HSE06 hybrid DFT predicts that a complex of a hafnium atom occupying an aluminum lattice site and a hafnium atom occupying an aluminum lattice site in alpha-alumina in #167 (charge 0, spin 1, about Ci symmetry, nucleus: O with 2 Al at 1.77 to 1.86 Å and 2 Hf at 2.07 to 2.11 Å, 2.07 Å from the atom with the most spin, mean of 2 alike) (remark: the ground state is unsure; the sign means little, as η is near 1) has a quadrupole coupling eQVzz/h of ¹⁷O of -1.83 MHz and a field-gradient asymmetry η of 0.95.

r²SCAN on HSE06 geometries predicts that a complex of a carbon atom occupying an oxygen lattice site and a magnesium atom occupying a zirconium lattice site in monoclinic zirconia in #14 (charge +1, spin 1/2, on the O site with 3 Zr at a mean 2.09 Å, about C1 symmetry, nucleus: O with 1 C at 1.40 Å and 2 Zr at 2.12 to 2.17 Å, 1.4 Å from the atom with the most spin) (remark: this charge is never the stable one) has a quadrupole coupling eQVzz/h of ¹⁷O of -6.19 MHz and a net spin on the atom (in its Voronoi cell) of 0.087 electrons.

r²SCAN on HSE06 geometries predicts that W on Hf's site next to a vacancy of Hf in monoclinic HfO2 in P21/c (charge -3, spin 1/2, about C1 symmetry, nucleus: O with 1 W at 1.85 Å and 1 Hf at 2.01 Å, 1.85 Å from the atom with the most spin) (remark: the sign means little, as η is near 1) has a quadrupole coupling eQVzz/h of ¹⁷O of 2.65 MHz.

PBEsol on HSE06 geometries predicts that O on P's site next to Si on Ga's site in zinc-blende GaP in F-43m (charge -1, spin 1/2, about C1 symmetry, nucleus: O with 1 Si at 1.60 Å and 1 Ga at 1.94 Å, part of the defect, 2.87 Å from the atom with the most spin) (remark: this charge is never the stable one) has a quadrupole coupling eQVzz/h of ¹⁷O of -5.67 MHz and a net spin on the atom (in its Voronoi cell) of 0.028 electrons.

r²SCAN on HSE06 geometries gives a manganese atom occupying a hafnium lattice site in hafnon (hafnium silicate) (charge -2, spin 5/2, about D2d symmetry, nucleus: O with 1 Si at 1.63 Å and 2 Hf at 2.07 to 2.33 Å, 4.57 Å from the atom with the most spin, mean of 4 alike) a quadrupole coupling eQVzz/h of ¹⁷O of -2.67 MHz and a net spin on the atom (in its Voronoi cell) of 0.002 electrons.

r²SCAN on HSE06 geometries gives a complex of a zinc atom occupying an indium lattice site and a zirconium atom occupying an indium lattice site in cubic indium oxide (charge +1, spin 1/2, on the In site with 6 O at a mean 2.19 Å and the In site with 6 O at a mean 2.19 Å, about C1 symmetry, nucleus: O with 4 In at 2.15 to 2.27 Å, 2.66 Å from the atom with the most spin) a quadrupole coupling eQVzz/h of ¹⁷O of -1.27 MHz and a net spin on the atom (in its Voronoi cell) of 0.113 electrons.

r²SCAN on HSE06 geometries gives a complex of a germanium atom occupying a gallium lattice site and a nitrogen atom occupying an oxygen lattice site in beta-gallium oxide in #12 (charge +1, spin 1/2, on the Ga site with 4 O at a mean 1.84 Å and the O site with 3 Ga at a mean 1.87 Å, about C1 symmetry, nucleus: O with 3 Ga at 1.84 to 1.94 Å, 2.93 Å from the atom with the most spin) a quadrupole coupling eQVzz/h of ¹⁷O of 5.91 MHz and a net spin on the atom (in its Voronoi cell) of 0.033 electrons.

r²SCAN on HSE06 geometries gives an iridium atom occupying a titanium lattice site in rutile titanium dioxide in #136 (charge +1, spin 1, about D2h symmetry, nucleus: O with 3 Ti at 1.94 to 1.97 Å, 4.08 Å from the atom with the most spin, mean of 8 alike) a quadrupole coupling eQVzz/h of ¹⁷O of 1.34 MHz and a net spin on the atom (in its Voronoi cell) of 0.005 electrons.